{"compound": "bare Ru(0001) surface", "system": "surface Ru atom (bonded to H and 9 Ru, and to 2 C of the adsorbate; 0.2 Å above the adsorbate-free surface's top heavy atom) beside the adsorbed product of the step Et* → CH2=CH2* + H* (earlier: Et is adsorbed alone), coverage 0.99 per nm²", "method": "r²SCAN ΔSCF on r²SCAN+rVV10 geometries", "remark": "the product may have lower forms", "Ru 3d5/2 core-level binding energy relative to E_F (calibrated against one experimental peak) [eV]": 279.95, "Ru 3d5/2 core-level shift with respect to the substrate line [eV]": -0.05, "initial-state contribution to the Ru 3d5/2 core-level shift relative to the substrate peak [eV]": -0.06, "Ru 3d5/2 final-state shift vs. the substrate line [eV]": 0.01}